[r2SCAN] TaWCuAl₃ [P6₃mc]: shear modulus = 133 GPa, Young's modulus (Y) = 324 GPa